HfZrO<sub>4</sub> (Pc, no. 7), vacant O site adjacent to a vacant O site, first O site with 2 Hf and 1 Zr neighbours (average 2.11 Å), second O site with 2 Hf and 2 Zr neighbours (average 2.19 Å), total moment 1 μB in the -1 charge state and 0 μB in the -2 state, -1 state in a metastable structure
functional: DD-r2SCAN
remark: one charge is never the lowest (negative U)
charge-state transition level (2−/−) referenced to the VBM: 5.31 eV
charge-state transition level (2−/−) under the CBM: 1.02 eV

4H-SiC, Cl substituting for C adjacent to As substituting for Si, lowest-energy configuration for each charge state
functional: HSE
remark: not checked against measurements
charge-state transition level (0/+) referenced to the VBM: 2.47 eV
pressure coefficient of the energy separation from the VBM up to the (+1/0) level: 6 meV/GPa
d[E<sub>C</sub> − ε(+1/0)]/dP: -3 meV/GPa

monoclinic HfO<sub>2</sub> (P2<sub>1</sub>/c, no. 14), vacant O site adjacent to Lu substituting for Hf, O site with 3 Hf ligands, mean bond length 2.08 Å, net spin moment 0 μB when the charge is +1 and 1 μB when it is 0, metastable geometry at charge 0
functional: r²SCAN
remark: this method missed its lab check
charge-state transition level (0/+) referenced to the VBM: 3.16 eV
charge-state transition level (0/+) under the CBM: 1.42 eV